Simulation summary

Formula & Space group & Theory & Incompressibility [GPa] \\
\hline
Ba3Lu2Zn5O11 & F-43m & DFT (r2SCAN) & 109 \\
tetragonal intermetallic YRh4ZnGa2 & P4/mmm & DFT (r2SCAN) & 174 \\
rhombohedral RBBF & R32 & DFT (r2SCAN) & 56 \\
hexagonal intermetallic YbCuBi & P63/mmc & DFT (r2SCAN) & 54 \\
monoclinic barium calcium telluride Ba5CaTe6 & C2/m & r²SCAN+rVV10 & 33 \\
monoclinic lanthanum gallium antimonide La3GaSb & P21/m & r²SCAN+rVV10 & 49 \\
orthorhombic barium lanthanum silver telluride BaLaAgTe3 & Cmcm & r²SCAN+rVV10 & 37 \\
triclinic C10H18MgN12O6 & P-1 & r²SCAN+rVV10 & 24 \\
monoclinic C12H10CoN2O6 & C2/c & r²SCAN+rVV10 & 28 \\
monoclinic GdCBr & C2/m & r²SCAN+rVV10 & 33 \\
monoclinic intermetallic Y2Ni2Ga & C2/c & DFT (r2SCAN) & 96 \\
orthorhombic intermetallic NbVMn & Amm2 & DFT (r2SCAN) & 151 \\
Mg2Ti & P-3m1 & DFT (r2SCAN) & 58 \\
tetragonal intermetallic ZrTi5Co4 & P4/mmm & DFT (r2SCAN) & 139 \\
tetragonal calcium gold germanide Ca5Au2Ge & I4/mcm & DFT (r2SCAN) & 41 \\
La2FeC & Immm & r²SCAN+rVV10 & 45 \\